In experiments on MgCu2 (Fd-3m), the shear modulus is 36 GPa (Voigt average from measured stiffnesses).
Task: estimate the r²SCAN+rVV10 result for C15 MgCu$_{2}$.
Answer: shear modulus of elasticity 42 GPa and E 111 GPa

Q: What does r²SCAN+U give for Ge1 Li2 Mn1 O4 (Pmn2$_{1}$)?
A: The shear modulus of elasticity is 41 GPa and the E is 106 GPa.